Calculated properties

We ran RPBE on WSi2 (space group I4/mmm) (C11b structure, in shear on (110) along [1-11], other stresses relaxed) (remark: not checked against measurements) and found that its engineering shear strain at peak shear stress is 24.5 %.

When the complex of an interstitial O atom and a substitutional P_Cu defect in Cu (space group Fm-3m, no. 225) (separated by 3.24 Å, 3 host atoms adjacent to both, 6 Cu around O, 108-site supercell) is calculated with PBEsol on rescaled r²SCAN geometries (remark: not checked against measurements; may not be converged with the k-mesh), the binding energy of the complex (positive if association is favoured) is -0.012 eV.

When the reaction H2S(g) → SH* + H* (dissociative adsorption) at neighbouring atoms of two dimers in one row (bare Si and bare Si) on clean Si(001)-(2×1) surface (A = 2.36 nm² per surface cell) is calculated with r²SCAN+rVV10, the formed S-Si bond length in the final state (FS) is 2.15 Å and the formed H-Si bond length in the final state (FS) is 1.49 Å.

We ran r²SCAN with semicore states on an O atom (bonded to 1 In and 2 Zn at 1.87 to 2.06 Å) in amorphous InGaZnO4 (defect-free, quenched sample 8) (remark: such values missed their lab check; a learned potential made the glass) and found that its ¹⁷O quadrupole coupling C_Q (eQV_zz/h) is 5.09 MHz.